DFT results

When LaPaO4 (space group R-3m) is calculated with DFT (r2SCAN), the formation enthalpy is -4.0 eV atom⁻¹. We ran DFT (r2SCAN) on α-Eu<sub>2</sub>GeS<sub>4</sub> and found that its formation enthalpy is -1.6 eV atom⁻¹. We ran r²SCAN+U on CuMnTeO<sub>6</sub> (space group C2) and found that its formation enthalpy is -1.3 eV atom⁻¹. When Se6Br2 (space group C2) is calculated with r²SCAN+rVV10, the formation enthalpy is 0.0 eV atom⁻¹. We ran DFT (r2SCAN) on ScRh<sub>3</sub>C (space group Pm-3m) and found that its formation enthalpy is -0.5 eV atom⁻¹. When monoclinic KBiP₂S₆ (space group P2₁) is calculated with DFT (r2SCAN), the formation enthalpy is -0.6 eV atom⁻¹. When Na<sub>2</sub>Au<sub>3</sub>Sn (space group P6<sub>3</sub>/mmc) (nonmagnetic calculation) is calculated with DFT (r2SCAN), the formation enthalpy is -0.3 eV atom⁻¹. We ran r²SCAN+U on Ca2HfO4 (space group Pbam) and found that its formation enthalpy is -3.6 eV atom⁻¹. We ran DFT (PBE) on CsMg<sub>4</sub>Sb<sub>3</sub> (space group P4/mmm) (nonmagnetic calculation) and found that its formation enthalpy is -0.5 eV atom⁻¹. We ran DFT (r2SCAN) on Ba2CuIrO6 (space group I4/mmm) and found that its formation enthalpy is -1.8 eV atom⁻¹. We ran DFT (r2SCAN) on Li8Sb2S7 (space group P2) and found that its formation enthalpy is -1.1 eV atom⁻¹. When CeTaN3 (space group Pnma) is calculated with DFT (PBE), the formation enthalpy is -1.3 eV atom⁻¹. We ran r²SCAN+U on CsFe3O4 (space group P-42c) and found that its formation enthalpy is -1.5 eV atom⁻¹. When NpPdAs (space group P6<sub>3</sub>/mmc) is calculated with DFT (r2SCAN), the formation enthalpy is -1.1 eV atom⁻¹. We ran r²SCAN+rVV10 on KYS2 (space group P63/mmc) and found that its formation enthalpy is -2.2 eV atom⁻¹. In the lab, FeO(OH) (goethite (α), Pnma) shows a formation enthalpy of -559.3 kJ/mol (298 K). When ε-iron(III) oxyhydroxide is calculated with r²SCAN+U, the formation enthalpy is -1.5 eV atom⁻¹.